We ran GW (G0W0@r2SCAN) on SrBi2Se4 (space group R-3m) and found that its computed least direct gap is 1.35 eV, its quasiparticle weight at valence top is 0.76, its quasiparticle weight at conduction bottom is 0.79, its computed band gap with spin-orbit coupling is 0.72 eV and its computed least direct gap with spin-orbit coupling is 0.72 eV.

When monoclinic SrCa3Hf4O12 (space group Pm) is calculated with GW (G0W0@r2SCAN), the computed least direct gap is 6.78 eV, the quasiparticle weight at valence top is 0.78, the quasiparticle weight at conduction bottom is 0.83, the computed band gap with spin-orbit coupling is 6.71 eV and the computed least direct gap with spin-orbit coupling is 6.71 eV.

We ran DFT-HSE06 on monoclinic KGaCl3 (space group P21/c) and found that its computed least direct gap is 5.33 eV and its computed band gap with spin-orbit coupling is 5.26 eV.

When MgCd4Te5 (space group R3m) is calculated with GW (G0W0@r2SCAN), the computed least direct gap is 2.03 eV, the quasiparticle weight at valence top is 0.78, the quasiparticle weight at conduction bottom is 0.80, the computed band gap with spin-orbit coupling is 1.78 eV and the computed least direct gap with spin-orbit coupling is 1.78 eV.

We ran DFT-HSE06 on CsRb2U2O7 (space group Cmcm) and found that its computed least direct gap is 2.97 eV.

When triclinic C20H34N2NiO10 (space group P-1) is calculated with DFT-HSE06, the computed least direct gap is 3.89 eV.

When cubic Na6PdF8 (space group Fm-3m) is calculated with DFT-HSE06, the computed least direct gap is 4.07 eV.

We ran DFT-HSE06 on SrAl4Se7 (space group Pmn21) and found that its computed least direct gap is 3.54 eV and its computed band gap with spin-orbit coupling is 3.46 eV.

We ran DFT-HSE06 on monoclinic RbCoTaS3 (space group P21/m) and found that its computed least direct gap is 0.92 eV.

We ran DFT-HSE06 on trigonal BaCaAl4O8 (space group P-31m) and found that its computed least direct gap is 6.32 eV and its computed band gap with spin-orbit coupling is 6.30 eV.

When orthorhombic SrPt3O6 (space group Cmmm) is calculated with DFT-r2SCAN, the computed least direct gap is 0.12 eV and the computed band gap with spin-orbit coupling is 0.12 eV.

We ran DFT-HSE06 on hexagonal Sm3CuSiS7 (space group P63) (remark: 4f levels left out) and found that its computed least direct gap is 2.78 eV.

When triclinic C13H17NOS (space group P-1) is calculated with DFT-HSE06, the computed least direct gap is 4.16 eV and the computed band gap with spin-orbit coupling is 4.00 eV.

When tetragonal C14H4N2O8Zn2 (space group P42/mnm) is calculated with DFT-HSE06, the computed least direct gap is 4.06 eV and the computed band gap with spin-orbit coupling is 4.01 eV.

When orthorhombic Cs2CuMnS4 (space group Fddd) is calculated with r2SCAN+rVV10, the computed least direct gap is 0.62 eV.

When purpurite (MnPO4) is calculated with DFT-HSE06, the computed least direct gap is 2.55 eV.